Computed values

[MS0] In2Ni3Co3 (Fmmm) (remark: doubtful: it includes the strain energy of another functional's geometry): energy of mixing from Ni3In and Co3In in the Pm-3m structure = 22.25 meV/atom